Calculated properties

InGa3PSbAs2 [Pmm2] | LDA | alloy formation enthalpy from the Pmm2 parent compounds InGa3PAs3 and InGa3PSb3 2.593 meV per atom